DFT results

Crystal & Symmetry & System & Functional & Remark & ΔE$_f$ [eV] \\
\hline
As1 Hf1 Sb1 Zr1 & P$\bar{3}$m1, No. 164 & neutral Hf antisite on the Sb site, 32-atom simulation cell, with respect to the elemental phases & r2SCAN+SOC & doubtful: it includes the strain energy of another functional's geometry & 5.0 \\
PbTi2O5 & Pmmn & neutral Ti vacancy, 32-atom cell, from the pure elements & DFT-r2SCAN & - & 13.2 \\
B2 O6 Pb1 Zr1 & R$\bar{3}$, No. 148 & neutral O monovacancy, 30-atom simulation cell, with respect to the elemental phases & DFT-HSE06 & - & 6.2 \\
Y$_6$CuBi$_2$ intermetallic & P31m, No. 157 & neutral Cu antisite on the Y site (14-fold site), 27-atom simulation cell, with respect to the elemental phases & PET-OMat-S (machine-learned potential) & - & 0.7 \\
calcium platinum boride (CaPt$_6$B$_2$) & P$\bar{3}$1m, No. 162 & neutral C in an interstitial position, 27-atom simulation cell, with respect to the elemental phases & DFT-r2SCAN & - & 2.3 \\
YRhPt intermetallic & Imma, No. 74 & neutral Rh monovacancy, 36-atom simulation cell, with respect to the elemental phases & BEEF-vdW & doubtful: it includes the strain energy of another functional's geometry & 1.8 \\
Pb6 S1 Se2 Te3 & P1, No. 1 & neutral Pb monovacancy (next to 4 Se and 2 Te), 24-atom simulation cell, with respect to the elemental phases & DFT-HSE06 & doubtful: it includes the strain energy of another functional's geometry & 2.2 \\
barium zirconium tantalum oxide (Ba$_3$ZrTa$_2$O$_9$) & P4/mmm, No. 123 & neutral O monovacancy (site 3 of 4), 30-atom simulation cell, with respect to the elemental phases & DFT-r2SCAN & - & 7.1 \\
zirconium tantalum niobium nitride (Zr$_4$TaNb$_3$N$_8$) & Amm2, No. 38 & neutral Nb monovacancy (site 1 of 3), 32-atom simulation cell, with respect to the elemental phases & DFT-r2SCAN & - & 1.9 \\
calcium magnesium sulfide (CaMg$_2$S$_3$) & Immm, No. 71 & neutral Cu in an interstitial position, 30-atom simulation cell, with respect to the elemental phases & DFT (LDA) & doubtful: it includes the strain energy of another functional's geometry & 2.5 \\
LuFe$_4$Al$_8$ intermetallic & I4/mmm, No. 139 & neutral C in an interstitial position, 26-atom simulation cell, with respect to the elemental phases & SevenNet-0 (machine-learned potential) & - & 0.8 \\
Y2SiSe & P4/mmm & neutral Y vacancy (next to 2 Se and 4 Si), 32-atom cell, from the pure elements & r2SCAN+SOC & - & 5.3 \\